Computed values

B2GP-PLYP-D3(BJ)//ωB97X-D3(BJ) gives the gas-phase dissociative electron attachment e⁻ + Zr(NHMe)(OMe)3 → Zr(OMe)3⁻ + NHMe (remark: not checked against measurements) a thermochemical onset at 0 K of 3.60 eV.
scalar-relativistic LDA predicts that an isolated neutral Rb–Xe atom pair (lowest state found, head-on (180° c.m. scattering), c.m. energies) (remark: not checked against measurements) has an internuclear separation at closest approach for E = 1 eV of 2.722 angstrom, an internuclear separation at closest approach for E = 3 eV of 2.406 angstrom, an internuclear separation at closest approach for E = 10 eV of 2.028 angstrom, an internuclear separation at closest approach for E = 30 eV of 1.666 angstrom, an internuclear separation at closest approach for E = 100 eV of 1.277 angstrom and an internuclear separation at closest approach for E = 300 eV of 0.966 angstrom.
LAK gives tetragonal Bi1 Ni2 Y5 (space group I4/mcm, tetragonal) (crystal structure from r2SCAN) an average Fermi velocity of 2.26 ×10⁵ m/s.
harmonic free energies on r2SCAN+rVV10//rev-vdW-DF2 predicts that chlorine adatom layer on the HfN(100) surface exposing both hafnium and nitrogen (A = 1.03 nm²) (remark: not checked against measurements; rough, and ignores reactions) has an equilibrium adlayer density at 200 °C in 10 Pa Cl2 of 9.7 per nm², an equilibrium adlayer density at 300 °C in 10 Pa Cl2 of 9.7 per nm² and an equilibrium adlayer density at 400 °C in 10 Pa Cl2 of 9.7 per nm².
LAK + Landauer transport gives interstitial O at the asymmetric 35.4° grain boundary (1 -4 1)/(-11 -4 5) (Σ27) in bcc Mo (site ranked 55 of 87 from the most stable by a learned potential, 0.79 solute atoms per nm²) (remark: the same calculation in r2SCAN missed its lab check on pure metals' clean boundaries; the solute changed the boundary's structure) a Δγ_GB (specific resistance change from the clean GB) of 0.071 fΩ m², an AR of 1.07 fΩ m², a mean electron reflection probability for incidence from the (1 -4 1) grain of 56.0 %, a mean electron reflection probability for incidence from the (-11 -4 5) grain of 55.2 % and a Landauer–Büttiker conductance per unit area of 0.5214 ×10¹⁵ S/m².
r2SCAN + T-matrix and Boltzmann transport gives the fluorine interstitial in zinc-blende indium monophosphide (space group F-43m, cubic) (BTE-RTA, T = 300 K, q = -1, n_def = 1e20 cm⁻³, carrier-phonon scattering not included) (remark: this method missed its lab check on dopants that give free carriers; the defect's scattering is probably a little low) an upper cutoff frequency for 50% of the cumulative phonon thermal conductivity of 1.3 THz and a phonon MFP Λ at κ_cum/κ_L = 50% of 450 nm.
RPBE//r2SCAN+rVV10 gives the reaction Al* + 3 F* + Hhfac(g) → Al vacancy + AlF2(hfac)(g) + HF(g) at a top Al atom (originally bonded to 5 F) on 5-fold site of α-AlF3(01-12) (cell area 1.92 nm²) (remark: r2SCAN+rVV10 missed its lab check on which materials etch) an overall reaction energy, normalised to the number of atoms removed of 2.58 eV.
HSE06 on r2SCAN geometries predicts that a Zn atom (bonded to 4 O at 1.93 to 2.06 Å) in amorphous Ga-Zn mixed oxide with a molar Ga-to-Zn ratio of 2:1 (non-defective cell, melt-quench realization 1) (remark: such values missed their lab check; a learned potential made the glass) has a ⁶⁷Zn quadrupole coupling constant (C_Q) of 16.2 MHz.
r2SCAN ΔSCF on r2SCAN+rVV10 geometries predicts that a C atom (bonded to 3 H and C; one of 4 alike) of intact adsorbed Hf(OEt)4 on α-cristobalite SiO2(101) surface with 4.9 single silanol groups per nm² (surface coverage 0.61 nm⁻²) (remark: not checked against measurements; at best metastable, as a reacted form is lower) has a core-level C 1s binding-energy shift (relative to C bonded to 3 H and C in gaseous Hf(OEt)4) of -0.32 eV, an initial-state part of the C 1s shift (relative to C bonded to 3 H and C in gaseous Hf(OEt)4) of 0.24 eV and a final-state (screening) part of the C 1s shift (relative to C bonded to 3 H and C in gaseous Hf(OEt)4) of -0.56 eV.
DFT-r2SCAN gives an O atom (bonded to 2 Ga and 1 Zn at 1.86 to 1.98 Å) (the lower in coupling of 2 such) in amorphous In-Ga-Zn oxide (In:Ga:Zn = 1:3:2) (defect-free, quenched sample 4) (remark: such values missed their lab check; a learned potential made the glass) an oxygen-17 quadrupolar coupling C_Q of 3.69 MHz and an electric-field-gradient (EFG) asymmetry η of 0.69.
RPBE//rev-vdW-DF2 predicts that the reaction CH3CH2OH* → CH2CH2OH* + H* on Cu(111) (remark: not checked against measurements) has a reaction energy for separately adsorbed reactants and products of 1.06 eV.
PBE0-D3(BJ)//ωB97X-D3(BJ) gives gaseous MoCl5(OH) (name: pentachloro(hydroxo)molybdenum) (remark: not checked against measurements) an IE_v of 10.57 eV, an adiabatic ionisation energy to the rearranged cation of 9.02 eV, a vertical electron affinity of 4.25 eV, an adiabatic electron affinity of 4.54 eV and an anion vertical detachment energy of 4.66 eV.